DFT results

According to MACE-MPA-0 (machine-learned potential), the (11-20) surface of MgCd2O3 (P3m1) (3.4 Å film) has a γ_surf of 0.64 J/m².